hexagonal BN, beryllium-boron pair (BeB–BN), at the measured lattice, charge 0, spin 1/2, about Cs symmetry, nucleus: Be with 3 N at 1.59 to 1.92 Å, part of the defect, 2.15 Å from the atom with the most spin by HSE06 => principal ⁹Be hyperfine coupling smallest in magnitude -4.75 MHz, intermediate-magnitude principal ⁹Be hyperfine value -4.97 MHz, principal ⁹Be hyperfine coupling largest in magnitude -9.75 MHz